We ran DFT-HSE06 on Ag₂GaAlO₄ [Pc] and found that its formation energy is -1.61 eV/atom.
We ran DFT-r2SCAN on TaAu₂ [I4/mmm] and found that its formation energy is 0.04 eV/atom.
When CsCo₂Al₉ [P6/mmm] is calculated with DFT-r2SCAN, the formation energy is -0.25 eV/atom.
We ran DFT-HSE06 on Ca₃Ga₃Ge₂TaO₁₄ [P321] and found that its formation energy is -2.44 eV/atom.
Experiment gives ScNi (phase not stated) a formation enthalpy of -89.3 kJ/mol (298 K, high temperature calorimetry). We ran DFT-r2SCAN on ScNi [Pnma] and found that its formation energy is -0.45 eV/atom.
We ran DFT-r2SCAN on Y₅ZrN₆ [P6₃/mmc] and found that its formation energy is -1.92 eV/atom.
When CuHg₂Ga [I4/mcm] is calculated with DFT-r2SCAN, the formation energy is 0.07 eV/atom.
We ran r2SCAN+rVV10 on MgAu₂SiS₄ [I4̄2m] and found that its formation energy is -0.56 eV/atom.
When V12ReOs3 [Pm-3m] is calculated with DFT-PBEsol, the formation energy is -0.34 eV/atom.
When NbAsO₄ [P2₁/c] is calculated with r2SCAN+D3, the formation energy is -2.22 eV/atom.
We ran DFT-PBEsol on Mn₄ScN₅ [Immm] and found that its formation energy is -0.63 eV/atom.
When KBa₄C₁₂H₈ [P3m1] is calculated with r2SCAN+rVV10, the formation energy is -0.31 eV/atom.
When Ni₁₁Mn₂O₁₃ [P1̄] is calculated with r2SCAN+U, the formation energy is -1.34 eV/atom.
When MoTeSe [Pnnm] is calculated with r2SCAN+rVV10, the formation energy is -0.52 eV/atom.
When Li₁₃Zn₁₁N₁₂ [P3m1] is calculated with DFT-r2SCAN, the formation energy is -0.39 eV/atom.
When Mg₂SnSiAs₄ [I4̄] is calculated with r2SCAN+rVV10, the formation energy is -0.40 eV/atom.
We ran r2SCANh on Bi₄Nb₁₀WTcO₃₆ [P1̄] and found that its formation energy is -2.48 eV/atom.
We ran DFT-r2SCAN on Pt₂Si₃ [P6̄m2] and found that its formation energy is -0.44 eV/atom.
When KTlO₂ [R3̄m] is calculated with DFT-HSE06, the formation energy is -0.97 eV/atom.
When VO2 (P21/c) is measured, the formation enthalpy is -176 kcal/mol (298 K). We ran DFT-r2SCAN on vanadium dioxide (VO₂) [Pbca] and found that its formation energy is -2.62 eV/atom.
We ran DFT-r2SCAN on In₂SnB₆O₁₂ [R3̄] and found that its formation energy is -2.21 eV/atom.
We ran r2SCAN+rVV10 on tritin tetroxide (Sn₃O₄) [Pbcn] and found that its formation energy is -1.64 eV/atom.
We ran DFT-r2SCAN on ordered WSe₁.₅S₀.₅ [Cmce] and found that its formation energy is -0.68 eV/atom.
We ran r2SCAN+rVV10 on Hg₂BeBr₂Cl₂ [C2] and found that its formation energy is -0.94 eV/atom.